Calculated properties

Crystal; Space group; System; Method; Remark; Result
star-C4 adsorbed on Si-terminated MnP-type RhSi(011) (axes b < a < c); -; star-C4: three bare carbon atoms around a fourth; rev-vdW-DF2; -; "shortest bond from adsorbate C to surface Si 1.84 Å; shortest bond from adsorbate C to surface Rh 1.99 Å; longest C-C bond length within the adsorbate 1.46 Å"
boron-doped tetragonal ZrO2 (space group P42/nmc) with B on 6.25% of its cation sites and compensating vacancies on 1.56% of its O sites; -; relaxed lattice parameters and positions (zero stress), one Zr30B2O63 SQS, no configurational averaging; r2SCAN+rVV10; the tetragonal cell is distorted, and is tetragonal only on average; "effective coordination number of B 3.0; mean bond length of B 1.396 Å; effective coordination number of Zr 6.5; mean bond length of Zr 2.141 Å; effective coordination number of O 3.1; mean bond length of O 2.068 Å"
Li3Pd; #225; structure optimized with r2SCAN; DFT (r2SCAN); -; "ballistic conductance per area (across the (001) plane) 0.594 ×10¹⁵ S/m²; ballistic conductance per area (across the (110) plane) 0.547 ×10¹⁵ S/m²; ballistic conductance per area (across the (111) plane) 0.585 ×10¹⁵ S/m²"
wurtzite ZnO with 41.7% Mg on the cation sublattice; -; relaxed lattice parameters and positions (zero stress), one Zn28Mg20O48 SQS, no configurational averaging; r2SCAN+rVV10; -; "density 4.555 g/cm³; effective polar phonon frequency (perpendicular to c) 452 cm-1; effective polar phonon frequency (along c) 414 cm-1"
interstitial O in a stack of amorphous SiO2 between Ru(0001) electrodes with 1.1 more O per nm²; -; 1.2 Å from the electrode's outer plane at interface 1, 10.5×10¹³ per cm²; DFT (r2SCAN); one site in one model; "number of Bader electrons that the electrode gains from the defect -0.90; length of the O atom's shortest bond, to Ru 1.98 Å; Bader charge of the O atom -0.92 e"
gas-phase ion-pair formation e⁻ + MgCp → Mg⁺ + Cp⁻ + e⁻; -; -; ωB97M-V//ωB97X-D3(BJ); not checked against measurements; thermochemical threshold energy at 0 K 7.62 eV
monoclinic (P21/c) HfO2 with La on 6.25% of the cation sites and Ta on 6.25% of the cation sites; -; clamped to the polar phase's (001) plane at -2% biaxial strain, in its own lowest orientation, one quasi-random Hf28La2Ta2O64 cell; r2SCAN+rVV10; not checked against measurements; "shortest edge of the pseudocubic cell 4.957 Å; middle edge of the pseudocubic cell 5.150 Å; longest edge of the pseudocubic cell 5.377 Å"
pristine W(110); -; "C atom (bonded to O and 2 C, and to W of the surface; one of 2 alike) of intact adsorbed hexafluoroacetylacetone (enol), at a coverage of 0.88/nm²"; r2SCAN ΔSCF on r2SCAN+rVV10 geometries; not checked against measurements; "core-level C 1s binding-energy shift (relative to C bonded to O and 2 C in gaseous Hhfac, 1.23, 1.43 and 1.54 Å from its heavy neighbours, after adding the adsorbate-free surface's work function) -3.96 eV; initial-state part of the C 1s shift (relative to C bonded to O and 2 C in gaseous Hhfac, 1.23, 1.43 and 1.54 Å from its heavy neighbours, after adding the adsorbate-free surface's work function) -0.84 eV; final-state (screening) part of the C 1s shift (relative to C bonded to O and 2 C in gaseous Hhfac, 1.23, 1.43 and 1.54 Å from its heavy neighbours, after adding the adsorbate-free surface's work function) -3.12 eV"
α-AlF3(01-12) with one extra AlF3 formula unit; -; reaction Al* + 3 F* + HBr(g) → AlF2Br(g) + HF(g) at the added Al atom (originally bonded to 5 F), 1.92 nm² slab cell; RPBE//r2SCAN+rVV10; r2SCAN+rVV10 missed its lab check on which materials etch; overall reaction energy per atom removed 2.01 eV
Pt(CH3C(O)CHC(CH2)O)/Pt(111); -; -; rev-vdW-DF2; -; "shortest bond from adsorbate Pt to surface Pt 2.53 Å; shortest bond from adsorbate C to surface Pt 2.11 Å; longest C-C bond length within the adsorbate 1.50 Å; longest Pt-O bond length within the adsorbate 2.16 Å; longest C-O bond length within the adsorbate 1.27 Å"
amorphous InGaZnO4 (cooled at 270 K/ps); -; "In atom (with a share of the trapped electrons; neighbours O at 2.10, 2.14, 2.27, 2.28 and 2.35 Å; nearest metal Ga at 3.02 Å; 2.06 Å from the defect) at an O vacancy (charge 0; the missing O was bonded to 2 In and 1 Ga; nearest metals In at 1.7 Å, In at 2.1 Å, Ga at 2.4 Å, Ga at 3.1 Å and Ga at 3.4 Å)"; DFT (r2SCAN); "not checked against measurements; a learned potential made the glass; the structure isn't a minimum in HSE06; with the core hole its sign may differ"; "initial-state In 1s binding-energy shift (relative to its element's mean in the defect-free film) 0.28 eV; initial-state In 1s binding-energy shift (relative to the same atom without the defect) 0.47 eV"
previously bare (111) facet of bixbyite-phase In2O3 on which O atoms at an areal density of 5.1 nm⁻² have each been replaced with 2 Br; -; reaction O(surface) + 2 HBr(g) → 2 Br(surface) + H2O(g), 1.78 nm² slab cell; r2SCAN+rVV10; "not checked against measurements; a rebuilt layer, which a real surface needn't reach"; "mean reaction energy (from zero up to this coverage) -2.10 eV; mean reaction energy (from 3.4 per nm² up to this coverage) -1.04 eV"